Q: What does DFT (r2SCAN) give for the (101) surface of Sr2NiReO6 (I4/m) (ending in half a plane of Ni over O)?
A: The on-site magnetic moment μ of the outermost Ni atoms is 1.11 Bohr magnetons and the on-site magnetic moment μ of the outermost Re atoms is 0.27 Bohr magnetons.

Task: estimate the r2SCAN+U result for the (100) facet of Na2VO(P2O7) (P2_1/c) (O (out of NaO) termination above Na (out of NaO) and OP).
Answer: on-site magnetic moment μ of the outermost V atoms 0.74 Bohr magnetons

Q: What does DFT (r2SCAN) give for the (121) surface of Cu3Mo2O9 (P-1) (ending in half a plane of O over Cu)?
A: The on-site magnetic moment μ of the outermost Cu atoms is 0.57 Bohr magnetons.

Q: What does DFT (r2SCAN) give for YCoSn (101) (Pnma) (YSn termination above Y, Co and Sn)?
A: The on-site magnetic moment μ of the outermost Co atoms is 1.67 Bohr magnetons.

Task: estimate the DFT (r2SCAN) result for SmMn2Si2 (103) (I4/mmm) (Mn termination above Si) (remark: 4f moments left out).
Answer: on-site magnetic moment μ of the outermost Mn atoms 3.83 Bohr magnetons

Q: What does DFT (r2SCAN) give for ZrCr2 (110) (Cmcm) (Zr2Cr termination above 2 Cr)?
A: The on-site magnetic moment μ of the outermost Cr atoms is 3.38 Bohr magnetons.

Q: What does r2SCAN+U give for Na3CoO3 (001) (P-1) (Na termination above O)?
A: The on-site magnetic moment μ of the outermost Co atoms is 2.69 Bohr magnetons.

Task: estimate the DFT (r2SCAN) result for V3Sn (111) (Pm-3n) (half a layer of Sn termination above 3 V).
Answer: on-site magnetic moment μ of the outermost V atoms 2.10 Bohr magnetons

Task: estimate the r2SCAN+U result for the (111) surface of FeF3 (Pm-3m) (ending in half a plane of F over Fe).
Answer: on-site magnetic moment μ of the outermost Fe atoms 3.78 Bohr magnetons

Q: What does DFT (r2SCAN) give for TiNiIrPt (001) (Pmmm) (half a layer of NiPt termination above TiIr)?
A: The on-site magnetic moment μ of the outermost Ni atoms is 0.69 Bohr magnetons.

Q: What does DFT (r2SCAN) give for YMg2Co (010) (P-1) (Mg termination above MgCo)?
A: The on-site magnetic moment μ of the outermost Co atoms is 1.47 Bohr magnetons.

Task: estimate the r2SCAN+U+rVV10 result for CoPO3F·3H2O (010) (P-1) (H termination above H and F).
Answer: on-site magnetic moment μ of the outermost Co atoms 2.65 Bohr magnetons